Computed values

crystal, system, functional, remark, "solution energy per barium atom from rock-salt BaO, releasing monoclinic ZrO2 [eV per Ba]", absolute value of the change in the vacuum potential jump on dopant incorporation [eV]
a free-standing (001) film of 6 cation layers cut from monoclinic (P21/c) ZrO2, "2×1 cell, bare, doped with 1 Ba for Zr and 1 O vacancy per 54 Å² cell, dopants in the middle layers", LDA on r2SCAN+rVV10 geometries, not checked against measurements; the doped film is only metastable, 1.009, 0.59